DFT results

We ran r2SCAN-D4//ωB97X-D3(BJ) on the gas-phase dissociative ionization e⁻ + Ni(CO)(CNMe) → Ni(CO) + CNMe⁺ + 2 e⁻ (CNMe: methyl isocyanide) (remark: not checked against measurements) and found that its thermochemical threshold energy at 0 K is 13.41 eV. When H2 adsorbed on amorphous Si3N4 surface with 4.3 NH2 and 4.3 NH groups per nm² after MoF6 reacts with N-H* to form N-MoF5* and release HF (1.16 nm² surface unit cell, gas-phase pressure of 10 Pa) is calculated with transition-state theory on optB88-vdW//r2SCAN+rVV10 (remark: not checked against measurements; one patch of a glass that a learned potential made; the precursor's own reaction is doubtful; the slab has a lower form), the log10 of the equilibrium fractional coverage by the intact molecule, ignoring reactions (250 °C) is -7.1. We ran r2SCAN+rVV10 on the reaction Si-H + CH3OH → Si-OCH3 + H2 of one molecule with one Si-H bond in a-SiCN:H with 39 at.% H (modeled as Si36N22C28H54) (single typical site, bond length 1.5 Å, target Si coordination: 1 H, 1 N, 2 C, leaving H coordination: 1 Si) (remark: this method missed its lab check on reaction energies; the glass is a bond-switching model) and found that its reaction energy (from the free gas and the empty glass, with the by-product removed to the gas, negative if favourable) is -1.13 eV. When Mg at a substitutional site in cubic diamond (C) (charge +1, spin 3/2, about Td symmetry, nucleus: C with 4 C at 1.54 to 1.55 Å, 2.54 Å from the atom with the most spin, mean of 12 alike) is calculated with DD-PBE0 on HSE06 geometries, the isotropic ¹³C hyperfine coupling a is 2.23 MHz, the axial ¹³C hyperfine coupling b (A∥ = a + 2b) is -0.38 MHz and the net spin on the atom (in its Voronoi cell) is 0.011 electrons.